Compound & Space group & Theory & Result \\
\hline
Sr$_2$HfZrAs$_4$ & P2/m & HSE06 & computed band gap with spin-orbit coupling 0.00 eV \\
K2ZrS4 & Pbca & HSE06 & computed band gap 2.82 eV \\